Computed values

Formula; Symmetry; Method; Remark; Result
monoclinic Ga5As3Te3; Pc; the study of doping limits (r2SCAN+rVV10, against HSE06's band edges); -; "VBM-referenced Fermi energy at the hole-doping limit -0.38 eV; n-type dopability limit below the conduction-band minimum (CBM) 0.085 eV"
Sc4HfN5; Immm; DFT (LDA); -; "shear modulus μ 187 GPa; elastic modulus 447 GPa"
tetragonal W11Al4; P42/mnm; DFT (r2SCAN); -; formation energy per atom -0.03 eV/atom
tetragonal NbCuAl2 (211); P4/mmm; DFT (r2SCAN); -; E_surf 2.22 J/m2
trigonal MnSnTeO6; P321; hybrid DFT (HSE06); -; calculated direct band gap 2.22 eV
hexagonal CaAl2O4; -; r2SCAN+U, scaled to measurement; -; Mn²⁺ emission energy (r2SCAN+U) 2.12 eV
EuMgPd; Pnma; DFT (r2SCAN); -; K_0 53 GPa
CsBiCl4; C2/c; r2SCAN+rVV10; -; volume 35.0 Å³/atom
hexagonal Ho6FeSb2; P-62m; DFT (r2SCAN); "4f moments left out; the magnetic order is undecided"; "largest atomic magnetic moment 2.60 Bohr magnetons; net magnetization 0.01 T; abs(P(E_F)) 32 %; energy advantage of parallel spin alignment over the best alternative arrangement 1 meV per magnetic atom"
tetragonal Zr4Cu3As8; P-42m; DFT (r2SCAN); -; K_0 116 GPa
Na2SnSe3; P21/c; hybrid DFT (HSE06); -; "calculated direct band gap 2.30 eV; calculated E_g^SOC 2.23 eV"
tetragonal Mn8Co; I4/mmm; DFT (r2SCAN); -; volume 14.1 Å³/atom
monoclinic CaCo4O8; C2/m; r2SCANh; -; volume 11.3 Å³/atom
Zn3BeTe4; I-42m; DFT (r2SCAN); -; ion-clamped dielectric constant (r²SCAN) 7.60
trigonal Ca3Cu2Pb2P4; P-3m1; vdW-DF3-opt2; -; "equilibrium crystal shape (ECS) elongation 1; degree of flatness of the equilibrium particle shape 4.97; percentage area of the main crystallographic form in the equilibrium habit 71 %; mean specific surface energy of the Wulff polyhedron 0.38 J/m2; formation energy at a particle size of 5 nm -0.643 eV/atom; equilibrium morphology sphericity 0.61"
rhombohedral ordered Mg0.5Hg0.5Te; R3m; r2SCAN+rVV10; -; calculated direct band gap 0.63 eV